Calculated properties

| Compound | Space group | Theory | Remark | Result |
|---|---|---|---|---|
| TlY2Te6 | I4/mmm | r2SCAN+rVV10 | - | enthalpy of formation -1.0 eV/atom |
| MgTa2(BO3)4 | P-1 | r2SCAN | - | volumetric mass density 5.22 g/cm^3; energy above the lowest-energy combination of other phases 97 meV/atom; atomisation energy per atom 6.80 eV/atom |
| CeYN2 | I41/amd | r2SCAN | the magnetic order is undecided | maximum local magnetic moment 0.51 Bohr magnetons; net magnetization 0.00 T; absolute DOS spin polarization at E_F 0.0 %; lowest energy among non-FM spin configurations, referenced to FM -1 meV per magnetic atom |
| Nb1 O4 Rb3 | #31 | r2SCAN | without LO-TO splitting | ω_max(Γ) 812 cm-1 |